First-principles data

According to r2SCAN meta-GGA, the (001) surface of HgAg2GeSe3S (Cm) (remark: may be polar) has a surface energy of 0.7 J/m².
According to r2SCAN meta-GGA, the (011) surface of HfTiO4 (hafnium titanium oxide) (P21212) (remark: perhaps lowered by a distortion) has a surface energy of 1.2 J/m².